Crystal  Space group  System  Method  Remark  Result
CuAl  C2/m  off-center H on Cu's site, the 2a Cu site, cell with β = 125°  LAK + defect scattering theory  not checked against measurements  Δρ0,avg/c in the dilute limit 5.76 μΩ cm per at.%
amorphous Ti₃₈B₂₅N₃₇ with one added W atom  -  relaxed from the largest voids, site-averaged  RPBE on r2SCAN geometries  not checked against measurements; a learned potential made the glass; the glass settled further at some sites  solution energy with respect to elemental bulk W 0.94 eV
clean (0001) surface of ruthenium  -  N atom (bonded to H and 2 Si) of intact adsorbed SiMe3(NHSiMe3), areal coverage of 0.99 per square nanometer  RPBE ΔSCF on r2SCAN+rVV10 geometries  not checked against measurements; at best metastable, as a reacted form is lower  core-level N 1s binding-energy shift (relative to N bonded to H and 2 Si in gaseous SiMe3(NHSiMe3), after adding the adsorbate-free surface's work function) -0.75 eV
clean Si(001)-2×1  -  reaction Ge2H6(g) → Ge2H5* + H* (dissociative adsorption) at the two atoms of one dimer (bare Ge and bare Ge), 2.36 nm² cell  RPBE//r2SCAN+rVV10  not checked against measurements  adsorption energy before reaction (negative if bound) 0.07 eV; reaction energy relative to the separated reactants -1.09 eV
oxygen interstitial in low-density a-InGaZnO₄ with a density of 4.75 g cm⁻³  -  charge 0, as a peroxide ion, with O bonded to Zn at 1.92 Å, In at 2.20 Å, and O bonded to In at 2.14 Å, In at 2.31 Å  r²SCAN  a learned potential made the glass  O–O bond distance 1.497 Å; highest harmonic wavenumber of the defect with the host atoms frozen 856 cm-1; mean Bader charge on those oxygen atoms -0.69 e
AlF₂ adsorbed on the Rh(111) surface  -  -  RPBE//rev-vdW-DF2  the same calculation in rev-vdW-DF2 missed its lab check  formation energy (reference species: Al(s), HF(g), H₂(g)) -3.43 eV
indium monoarsenide (InAs)  F4̄3m, No. 216  B_In at the (111) intrinsic stacking fault, defect charge of 0  r2SCAN (VASP)  not checked against measurements  segregation energy at the site closest to the fault plane (negative = bound) 0.036 eV; segregation energy at the lowest-energy site near the fault (negative = bound) -0.015 eV
(2×1) Si(100) with H on every dimer atom, one each  -  etch step (*Si)2(*SiH)Si(OH) + H2O(g) + H2O(g) → (*Si)(*SiH)Si(OH)2 + *SiH + H2O(g) (H2O breaking the Si-Si back bond, with a second H2O as the proton's relay), 1.18 nm^2 surface supercell  r2SCAN+rVV10  this method missed its lab check on barriers  ΔE‡ relative to the adsorbed state 1.66 eV; transition-state energy relative to the separated reactants 0.69 eV; activation energy of the reverse reaction, measured from the adsorbed products 1.48 eV
amorphous In-Ga oxide (In:Ga = 1:2)  -  Ga atom (bonded to 4 O; to 5 O without the defect; 3.63 Å from the defect) at interstitial H (charge +1; as a hydroxyl; nearest metals Ga at 2.5 Å, Ga at 2.6 Å, In at 2.7 Å, Ga at 2.7 Å and In at 2.9 Å)  HSE06 on r2SCAN geometries  such values missed their lab check; a learned potential made the glass; includes a lasting rearrangement of the glass  ⁷¹Ga quadrupole coupling C_Q (eQV_zz/h) -10.2 MHz
gas-phase ion-pair formation e⁻ + Hhfac → CF3C(OH)CC(O)CF3⁺ (rearranged) + H⁻ + e⁻  -  parent molecule: hexafluoroacetylacetone (enol)  ωB97M-V//ωB97X-D3(BJ)  not checked against measurements  minimum energy thermochemically required for the reaction at 0 K 13.74 eV
α-quartz GeO2  P3121  N on O's site, charge 0, spin 1/2, about C1 symmetry, nucleus: O with 2 Ge at 1.74 to 1.75 Å, 2.84 Å from the atom with the most spin  DD-PBE0 on HSE06 geometries  -  ¹⁷O isotropic hyperfine coupling constant -0.55 MHz; anisotropic ¹⁷O hyperfine coupling constant b (A∥ = a + 2b) -2.28 MHz; e²qQ/h for ¹⁷O -7.49 MHz; integrated spin magnetization in the atom's Voronoi volume 0.009 electrons
parallel bilayer of H-WTe2 on H-MoTe2 in AbA BcB stacking  -  stacking notation starts at the bottom, capitals mark anions, common in-plane lattice imposed on the layers  rev-vdW-DF2  not checked against measurements  computed energy gap 0.9 eV
amorphous In-Ga-Zn oxide (In:Ga:Zn = 1:3:2)  -  Ga atom (neighbours O at 1.80, 1.81 and 1.81 Å; H at 1.72 Å; nearest metal Zn at 2.97 Å; 1.72 Å from the defect) at an O vacancy holding one H (charge -1; as H on metal; the missing O was bonded to 2 In, 1 Ga and 1 Zn; nearest metals Ga at 1.8 Å, In at 1.9 Å, Zn at 2.6 Å, In at 3.0 Å and Ga at 3.6 Å)  LAK ΔSCF on r2SCAN geometries  not checked against measurements; a learned potential made the glass; it may ionize in a larger cell; metals trap two of the electrons, and in HSE06 such forms are almost never as stable as charge +1; without the cell's charged background, about 0.2 eV higher per unit of positive charge  ΔEB(Ga 2p) with respect to the pristine-film Ga average 0.06 eV
unsupported (112) nanosheet comprising 8 cationic layers of t-HfO₂ (P42/nmc)  -  H₂O adsorbed on both surfaces at 5 per 36 Å² each, indexed to lattice parameters 3.6, 3.6 and 5.2 Å  r2SCAN+rVV10  not checked against measurements; the film left that phase as it relaxed, and what it became depends on the search  interlayer relaxation between cation layers 1 and 2 relative to the bulk (numbered from the surface, averaged over both faces) -10.7 %; interlayer relaxation between cation layers 2 and 3 relative to the bulk (numbered from the surface, averaged over both faces) 12.3 %; interlayer relaxation between cation layers 3 and 4 relative to the bulk (numbered from the surface, averaged over both faces) -11.4 %; interlayer relaxation between cation layers 4 and 5 relative to the bulk (numbered from the surface, averaged over both faces) 12.7 %
pair of neutral C and Na atoms in vacuum  -  best candidate found for the electronic ground state  scalar-relativistic r2SCAN  -  energy of the second-lowest electron configuration found relative to the lowest at r = 1.2 Å 0.82 eV; energy of the second-lowest electron configuration found relative to the lowest at r = 1.3 Å 0.40 eV; energy of the second-lowest electron configuration found relative to the lowest at r = 1.4 Å 0.21 eV; energy of the second-lowest electron configuration found relative to the lowest at r = 1.5 Å 0.81 eV
H₃PO₄-induced Si–O bond scission of the SiF₃-OB(OH)₃⁻ anion, a cluster model for borosilicate glass, in water  -  associative pathway, 3 additional explicit waters, etchant concentration 1 mol/L  ωB97M-V/SMD//B3LYP-D4  this method missed its lab check  reactant complex (RC) electronic energy relative to infinitely separated reactants -73.0 kJ mol⁻¹; TS1 electronic energy relative to the free reactants (Si-O bond forms) -61.8 kJ mol⁻¹; electronic energy of the first intermediate (adduct) relative to the separated reactants -80.7 kJ mol⁻¹; electronic energy of the second transition state (hydrogen transfer) with respect to the isolated reactants -53.0 kJ mol⁻¹; Eel(INT2, adduct) − Eel(separated reactants) -68.9 kJ mol⁻¹; TS3 electronic energy referenced to the free reactants (Si-O bond-forming step) -57.4 kJ mol⁻¹